Simulation summary

## WZ indium(III) phosphide, As substituting for P, site fraction 1/18
SevenNet-l3i5 (machine-learned potential) results
substitutional energy: -0.11 eV

## AsBa<sub>4</sub>Hg<sub>2</sub>P<sub>3</sub> in Cm, monoclinic
DFT (r2SCAN) results
m<sub>e</sub>*: 0.19 m_0

## La3RhAl3Sn2 in P-62m, (10-10) surface, 19.3 Å film
hybrid DFT (HSE06) results
density of states N(E) averaged over approximately E<sub>F</sub> ± 0.2 eV: 0.365 states/eV per atom

## anti-rutile dititanium nitride, O substituting for N, site fraction 1/8
DFT (LDA) results
remark: doubtful: it includes the strain energy of another functional's geometry
substitutional energy: -1.36 eV

## BBi<sub>2</sub>Sc<sub>4</sub> in I4/mmm, tetragonal, (001) facet, 15.0 Å thick film
DFT (LDA) results
density of states N(E) averaged over approximately E<sub>F</sub> ± 0.2 eV: 0.756 states/eV per atom

## YZr4Ru5 in P4/mmm, (110) surface, 4.6 Å film
r2SCAN+SOC results
remark: doubtful: it includes the strain energy of another functional's geometry
surface energy per unit area: 2.01 J/m2

## AuNiPtZn<sub>3</sub>Zr<sub>3</sub> in P3, trigonal, Hf substituting for Zr, site fraction 1/9
SCAN+rVV10 results
density of states N(E) averaged over approximately E<sub>F</sub> ± 0.4 eV: 0.543 states/eV per atom

## MgRhRuSi in F-43m, cubic, (110) facet, 10.5 Å thick film
DFT (LDA) results
workfunction: 4.60 eV

## Co<sub>4</sub>Rh in R-3m, rhombohedral
DFT (r2SCAN) results
magnetic moment per atom: 1.66 Bohr magnetons per atom

## InAl2Sb3 in Pm, neutral In-on-Sb antisite (site 3 of 6), 48-atom cell
TASK results
calculated widest gap in the density of states around E<sub>F</sub>: 1.254 eV
calculated HOMO-LUMO energy gap ΔE<sub>HL</sub>: 0.000 eV

## AgO<sub>8</sub>P<sub>2</sub>Rh in P-1, triclinic, neutral Ag-on-P antisite, 36-atom host supercell
DFT (r2SCAN) results
density of states N(E) averaged over approximately E<sub>F</sub> ± 0.4 eV: 0.265 states/eV per atom
spin polarization near the Fermi level: -5.03 %
total spin moment m<sub>s</sub> of the cell: 2.026 μ_B
largest atomic spin magnetic moment: 0.599 μ_B

## AlPd<sub>8</sub> in I4/mmm, tetragonal, (001) facet, 5.8 Å thick film
DFT (r2SCAN) results
average nearest-neighbor distance ⟨d<sub>NN</sub>⟩: 2.631 Å
slab thickness between the outermost nuclei: 3.924 Å
shortest interatomic distance: 2.578 Å

## Cl<sub>6</sub>MgV<sub>2</sub> in C2/m, monoclinic
r2SCAN+D3(BJ) results
remark: not the ground state
cell volume per atom: 21.7 Å³/atom

## CoTa<sub>8</sub> in I4/mmm, tetragonal, (110) facet, 20.3 Å thick film
r2SCAN+rVV10 results
remark: doubtful: it includes the strain energy of another functional's geometry
surface energy per unit area: 2.99 J/m2

## scheelite scandium vanadate, Nb substituting for Sc, site fraction 1/8
hybrid DFT (HSE06) results
substitutional energy: 2.00 eV

## Co<sub>2</sub>Ga<sub>2</sub>IrMn<sub>2</sub>Ni in P-4m2, tetragonal, Fe substituting for Ni, site fraction 1/4
MACE-MPA-0 (machine-learned potential) results
substitutional energy: 0.42 eV